[rVV10] TlWOI4 (space group C2/m): volume = 31.7 Å3/atom